First-principles data

crystal & symmetry & case & method & average distance from the dopant site to its 11 nearest neighbors [Å] & lattice volume change on a per-atom basis [%] \\
\hline
trigonal Al$_{3}$CuAg & P3m1 & Pb$_{\mathrm{Ag}}$ (site 3 of 3), 1 out of 9 & PBEsol & 3.115 & 2.565 \\